Formula & Theory & Remark & Result \\
\hline
Cu grown pseudomorphically on Ag(111) & r2SCAN+rVV10 & this method missed its lab check on wetting & per-atom energy of deposited monolayer 1 relative to the unstrained bulk metal (negative if the film wets the substrate) 0.58 eV; film growth energy per atom for monolayer 2, referenced to the relaxed bulk metal 0.22 eV; film growth energy per atom for monolayer 3, referenced to the relaxed bulk metal 0.23 eV; areal energy cost of depositing the first monolayer from the bulk metal (negative if favorable) 1.29 J/m²; binding energy per atom of the first monolayer relative to free atoms (positive = bound) 3.56 eV; energy change per atom on swapping the first monolayer with the substrate's outermost layer -0.26 eV \\
Os grown pseudomorphically on Cu(111) & r2SCAN+rVV10 & this method missed its lab check on wetting & per-atom energy of deposited monolayer 1 relative to the unstrained bulk metal (negative if the film wets the substrate) 1.16 eV; film growth energy per atom for monolayer 2, referenced to the relaxed bulk metal 0.70 eV; film growth energy per atom for monolayer 3, referenced to the relaxed bulk metal 0.78 eV; areal energy cost of depositing the first monolayer from the bulk metal (negative if favorable) 3.37 J/m²; binding energy per atom of the first monolayer relative to free atoms (positive = bound) 7.41 eV; energy change per atom on swapping the first monolayer with the substrate's outermost layer 0.04 eV \\
Ir grown pseudomorphically on Fe(100) & DFT (PBEsol) & the same calculation in r2SCAN+rVV10 missed its lab check on wetting & per-atom energy of deposited monolayer 1 relative to the unstrained bulk metal (negative if the film wets the substrate) -0.04 eV; film growth energy per atom for monolayer 2, referenced to the relaxed bulk metal 0.31 eV; film growth energy per atom for monolayer 3, referenced to the relaxed bulk metal -0.07 eV; areal energy cost of depositing the first monolayer from the bulk metal (negative if favorable) -0.08 J/m²; binding energy per atom of the first monolayer relative to free atoms (positive = bound) 8.41 eV; energy change per atom on swapping the first monolayer with the substrate's outermost layer 0.02 eV \\
Hf grown pseudomorphically on Mo(100) & DFT (PBEsol) & the same calculation in r2SCAN+rVV10 missed its lab check on wetting & per-atom energy of deposited monolayer 1 relative to the unstrained bulk metal (negative if the film wets the substrate) -1.21 eV; film growth energy per atom for monolayer 2, referenced to the relaxed bulk metal 0.08 eV; film growth energy per atom for monolayer 3, referenced to the relaxed bulk metal 0.09 eV; areal energy cost of depositing the first monolayer from the bulk metal (negative if favorable) -1.98 J/m²; binding energy per atom of the first monolayer relative to free atoms (positive = bound) 8.27 eV; energy change per atom on swapping the first monolayer with the substrate's outermost layer 1.37 eV \\
coherent epitaxial Os layer on clean TiC(100) & DFT (PBEsol) & the same calculation in r2SCAN+rVV10 missed its lab check on wetting & per-atom energy of deposited monolayer 1 relative to the unstrained bulk metal (negative if the film wets the substrate) 1.83 eV; film growth energy per atom for monolayer 2, referenced to the relaxed bulk metal -0.14 eV; film growth energy per atom for monolayer 3, referenced to the relaxed bulk metal 1.09 eV; areal energy cost of depositing the first monolayer from the bulk metal (negative if favorable) 3.15 J/m²; binding energy per atom of the first monolayer relative to free atoms (positive = bound) 7.63 eV \\
Pd grown pseudomorphically on Au(111) & RPBE & the same calculation in r2SCAN+rVV10 missed its lab check on wetting; this method wrongly makes the bulk metal magnetic & per-atom energy of deposited monolayer 1 relative to the unstrained bulk metal (negative if the film wets the substrate) 0.22 eV; film growth energy per atom for monolayer 2, referenced to the relaxed bulk metal 0.11 eV; film growth energy per atom for monolayer 3, referenced to the relaxed bulk metal 0.03 eV; areal energy cost of depositing the first monolayer from the bulk metal (negative if favorable) 0.46 J/m² \\
Ti grown pseudomorphically on Nb(110) & DFT (PBEsol) & the same calculation in r2SCAN+rVV10 missed its lab check on wetting & per-atom energy of deposited monolayer 1 relative to the unstrained bulk metal (negative if the film wets the substrate) -0.09 eV; film growth energy per atom for monolayer 2, referenced to the relaxed bulk metal -0.01 eV; film growth energy per atom for monolayer 3, referenced to the relaxed bulk metal 0.07 eV; areal energy cost of depositing the first monolayer from the bulk metal (negative if favorable) -0.19 J/m²; binding energy per atom of the first monolayer relative to free atoms (positive = bound) 5.91 eV; energy change per atom on swapping the first monolayer with the substrate's outermost layer 0.15 eV \\
Rh grown pseudomorphically on Mo(110) & rev-vdW-DF2 & the same calculation in r2SCAN+rVV10 missed its lab check on wetting & per-atom energy of deposited monolayer 1 relative to the unstrained bulk metal (negative if the film wets the substrate) -0.59 eV; film growth energy per atom for monolayer 2, referenced to the relaxed bulk metal 0.48 eV; film growth energy per atom for monolayer 3, referenced to the relaxed bulk metal 0.17 eV; areal energy cost of depositing the first monolayer from the bulk metal (negative if favorable) -1.35 J/m²; binding energy per atom of the first monolayer relative to free atoms (positive = bound) 6.70 eV; energy change per atom on swapping the first monolayer with the substrate's outermost layer 0.62 eV \\
pseudomorphic Zn on Ir(111) & DFT (PBEsol) & the same calculation in r2SCAN+rVV10 missed its lab check on wetting & per-atom energy of deposited monolayer 1 relative to the unstrained bulk metal (negative if the film wets the substrate) -0.82 eV; film growth energy per atom for monolayer 2, referenced to the relaxed bulk metal -0.09 eV; film growth energy per atom for monolayer 3, referenced to the relaxed bulk metal -0.02 eV; areal energy cost of depositing the first monolayer from the bulk metal (negative if favorable) -2.08 J/m²; binding energy per atom of the first monolayer relative to free atoms (positive = bound) 2.41 eV; energy change per atom on swapping the first monolayer with the substrate's outermost layer 0.42 eV \\
pseudomorphic Zn/ML-MoS$_2$, where ML denotes a single layer of MoS$_2$ & DFT (PBEsol) & the same calculation in r2SCAN+rVV10 missed its lab check on wetting & per-atom energy of deposited monolayer 1 relative to the unstrained bulk metal (negative if the film wets the substrate) 0.87 eV; film growth energy per atom for monolayer 2, referenced to the relaxed bulk metal 0.21 eV; film growth energy per atom for monolayer 3, referenced to the relaxed bulk metal 0.18 eV; areal energy cost of depositing the first monolayer from the bulk metal (negative if favorable) 1.63 J/m²; binding energy per atom of the first monolayer relative to free atoms (positive = bound) 0.71 eV \\
coherent epitaxial Cu layer on clean TiN(100) & RPBE & the same calculation in r2SCAN+rVV10 missed its lab check on wetting & per-atom energy of deposited monolayer 1 relative to the unstrained bulk metal (negative if the film wets the substrate) 0.95 eV; film growth energy per atom for monolayer 2, referenced to the relaxed bulk metal -0.18 eV; film growth energy per atom for monolayer 3, referenced to the relaxed bulk metal 0.03 eV; areal energy cost of depositing the first monolayer from the bulk metal (negative if favorable) 1.70 J/m²; binding energy per atom of the first monolayer relative to free atoms (positive = bound) 2.09 eV \\
pseudomorphic Pd on bare ZrN(100) & RPBE & the same calculation in r2SCAN+rVV10 missed its lab check on wetting; this method wrongly makes the bulk metal magnetic & per-atom energy of deposited monolayer 1 relative to the unstrained bulk metal (negative if the film wets the substrate) 0.37 eV; film growth energy per atom for monolayer 2, referenced to the relaxed bulk metal -0.13 eV; film growth energy per atom for monolayer 3, referenced to the relaxed bulk metal 0.06 eV; areal energy cost of depositing the first monolayer from the bulk metal (negative if favorable) 0.57 J/m² \\
Pd grown pseudomorphically on Al(100) & r2SCAN+rVV10 & this method missed its lab check on wetting; this method wrongly makes the bulk metal magnetic & per-atom energy of deposited monolayer 1 relative to the unstrained bulk metal (negative if the film wets the substrate) -1.01 eV; film growth energy per atom for monolayer 2, referenced to the relaxed bulk metal 0.20 eV; film growth energy per atom for monolayer 3, referenced to the relaxed bulk metal 0.09 eV; areal energy cost of depositing the first monolayer from the bulk metal (negative if favorable) -2.03 J/m² \\
coherent epitaxial Zn layer on clean ZrN(100) & RPBE & the same calculation in r2SCAN+rVV10 missed its lab check on wetting & per-atom energy of deposited monolayer 1 relative to the unstrained bulk metal (negative if the film wets the substrate) 0.38 eV; areal energy cost of depositing the first monolayer from the bulk metal (negative if favorable) 0.59 J/m²; binding energy per atom of the first monolayer relative to free atoms (positive = bound) 0.36 eV \\
pseudomorphic Ir on Pt(110) & rev-vdW-DF2 & the same calculation in r2SCAN+rVV10 missed its lab check on wetting & per-atom energy of deposited monolayer 1 relative to the unstrained bulk metal (negative if the film wets the substrate) 0.69 eV; film growth energy per atom for monolayer 2, referenced to the relaxed bulk metal 0.03 eV; film growth energy per atom for monolayer 3, referenced to the relaxed bulk metal 0.12 eV; areal energy cost of depositing the first monolayer from the bulk metal (negative if favorable) 1.00 J/m²; binding energy per atom of the first monolayer relative to free atoms (positive = bound) 7.02 eV; energy change per atom on swapping the first monolayer with the substrate's outermost layer -0.40 eV \\
Zr grown pseudomorphically on Nb(100) & rev-vdW-DF2 & the same calculation in r2SCAN+rVV10 missed its lab check on wetting & per-atom energy of deposited monolayer 1 relative to the unstrained bulk metal (negative if the film wets the substrate) -0.67 eV; film growth energy per atom for monolayer 2, referenced to the relaxed bulk metal 0.20 eV; film growth energy per atom for monolayer 3, referenced to the relaxed bulk metal 0.02 eV; areal energy cost of depositing the first monolayer from the bulk metal (negative if favorable) -1.00 J/m²; binding energy per atom of the first monolayer relative to free atoms (positive = bound) 7.03 eV; energy change per atom on swapping the first monolayer with the substrate's outermost layer 1.09 eV \\